Computed values

Task: estimate the r²SCAN result for RbLi6NpO6 [R-3m].
Answer: mean electron effective mass 23.00 m_e

Task: estimate the r²SCAN result for Ba2Ag4Sn5 [Immm].
Answer: permittivity at 633 nm (ε1) -6.6 and permittivity at 633 nm (ε2) 18

Task: estimate the r²SCAN+U+rVV10 result for C5H6N2NiO6 [P-1].
Answer: hole mass (along c) 0.66 m_e and hole mass (at 17° from b) 19 m_e

Task: estimate the r²SCAN shifted to the HSE06 gap result for LiTlSrO3 [P21/m].
Answer: refractive index at 589 nm (at 28° from a) 2.10, refractive index at 589 nm (along b) 2.14 and refractive index at 589 nm (at 42° from c) 2.22